Computed values

compound; space group; case; measured; theory; remark; result
tetragonal NbO; P4/nmm, tetragonal; -; -; r²SCAN; doubtful: the cell is unstable against strain in DFT; "elastic constant C11 331.9 GPa; elastic constant C12 375.3 GPa; elastic constant C13 156.8 GPa; elastic constant C33 233.7 GPa; elastic constant C44 -92.62 GPa"
cubic LiVRuSi; F-43m, cubic; -; -; r²SCAN; -; softest optical mode frequency at q = 0 (negative if unstable) 243.2 cm-1
beta-Al2TiO5; Cmcm; -; formation enthalpy -2625.5 kJ/mol (298 K); SCAN+rVV10; -; heat of formation -3.4 eV per atom
cubic Zr3Si; Pm-3m, cubic; -; -; mBEEF; -; average volume per atom 20 Å³/atom
B2 FeAl; -; [001], [110] shear strain component = +1.5%; -; HSE; doubtful: the cells may be in different spin or electronic states, so their differences needn't come from the stated change; net magnetic moment μ 0.5 Bohr magnetons per atom
monoclinic Y4Ru4Ga; C2/m, monoclinic; -; -; r2SCAN+rVV10; -; heat of formation -0.4 eV per atom
rocksalt SnS; -; -; -; HSE; doubtful: it includes the strain energy of another functional's geometry; ΔE (vs. Imm2 phase) 23.35 meV/atom
tetragonal Nb3Mo5; P4/mmm, tetragonal; -; -; r²SCAN; -; electronic density of states near the Fermi level (within about 0.2 eV) 0.475 states/eV per atom
Ta3PdAu2; P4/mmm; -; -; HSE; without LO-TO splitting; top zone-centre optical mode 176 cm-1
trigonal Hf3NbC2Si2; P3m1, trigonal; -; -; PBEsol+DMFT; -; "largest persistent d-electron local moment in the paramagnet 0.124 μB; largest instantaneous d-shell moment m_inst 1.697 μB; quasiparticle mass enhancement 1.034"
CaMgCo4; F-43m; +0.75% uniaxial strain along [001]; -; N12; -; "electronic density of states near the Fermi level (within about 0.2 eV) 1.379 states/eV per atom; spin polarisation near the Fermi level -67.87 %; largest atomic spin magnetic moment 1.372 μB"
rhombohedral C3H12BN; R3m, rhombohedral; -; -; r2SCAN+D3(BJ); doubtful; electron effective mass m* 0.81 mₑ
tetragonal Ni3Au4; I4/mmm, tetragonal; AFM stacking of FM (100) layers; -; r²SCAN; -; calculated VBM–CBM gap 0.0 eV
tetragonal CrPt4Cu3; I4/mmm, tetragonal; -; -; MACE-MPA-0 (machine-learned potential); -; "polycrystalline shear modulus in the Voigt-Reuss-Hill approximation 76.74 GPa; isotropic Young's modulus in the Voigt–Reuss–Hill (VRH) scheme 202.1 GPa; elastic constant C11 264.5 GPa; elastic constant C12 147.4 GPa; elastic constant C13 153.9 GPa; elastic constant C33 221.4 GPa"
orthorhombic Gd3Pb7; Cmmm, orthorhombic; -; -; MACE-MPA-0 (machine-learned potential); -; "polycrystalline shear modulus in the Voigt-Reuss-Hill approximation 22.79 GPa; isotropic Young's modulus in the Voigt–Reuss–Hill (VRH) scheme 58.95 GPa; νH 0.293; vL (polycrystal) 2.682 km/s; vt (polycrystal) 1.451 km/s; elastic Debye temperature θD 156.1 K"
tetragonal Y4CGa2; I4/mmm, tetragonal; -; -; SCAN+rVV10; doubtful: it includes the strain energy of another functional's geometry; heat of formation -0.6 eV per atom
orthorhombic ordered Mg0.2Zn0.8O; Immm, orthorhombic; under biaxial strain of -1% in the (001) plane; -; MACE-MPA-0+D3(BJ) (machine-learned potential); -; average volume per atom 10 Å³/atom
cubic MgScIr4; F-43m, cubic; at the lattice parameters of MgYIr4; -; MACE-MPA-0 (machine-learned potential); -; bulk elastic modulus 148 GPa
tetragonal V2AuAl; I4/mmm, tetragonal; -; -; r²SCAN; doubtful; avg. Fermi velocity vF 3.639 10⁵ m/s
rhombohedral HgO; R3m, rhombohedral; at the lattice parameters of CdO; unstrained HgO (montroydite, Pnma): band gap 1.9 eV; HSE; -; calculated VBM–CBM gap 0.0 eV
orthorhombic Ga6AlAsSb6; Imm2, orthorhombic; -; -; GGA-PBEsol; -; calculated lowest direct bandgap 0.153 eV
trigonal Al6AsN5; P31m, trigonal; -; -; PBEsol0; -; calculated lowest direct bandgap 4.775 eV
SrAu3Ga2; P6/mmm; -; -; HSE; -; average volume per atom 21 Å³/atom
cubic Cs2LiSbCl6; Fm-3m, cubic; -; -; DFT-LDA; -; calculated VBM–CBM gap 2.8 eV